When the reaction C5H13O3Si* + H2 → C5H14O3Si + H* at a full inhibitor layer of trimethoxy(propyl)silane (bound by Si(nPr)(OMe)3 + H* → SiC5H13O2* + CH4O; 2.0 per nm²) on a-TiO<sub>2</sub> with a surface OH coverage of 4.1 per nm² (surface cell area 1.46 nm²) is calculated with r2SCAN+rVV10 (remark: one patch of a glass that a learned potential made), the zero-point energy of the transition state less that of the separated reactants is 0.19 eV.

We ran r2SCAN+rVV10 on the reaction Si-CH3 + H2 → Si-H + CH4 of one molecule with one Si-CH3 bond in hydrogenated amorphous SiC with 42 atomic percent hydrogen (simulated as Si<sub>40</sub>C<sub>44</sub>H<sub>60</sub>) (at one 1.88 Å bond picked for a low transition state and for a low product, with the attacked Si bonded to 2 C and 2 Si, and the leaving C to 3 H and 1 Si at angles of 108°, 109° and 114° to the bond) (remark: the glass is a bond-switching model; other bonds change too) and found that its zero-point energy (ZPE) contribution to the transition state energy, referenced to the isolated molecule and the empty glass is 0.08 eV.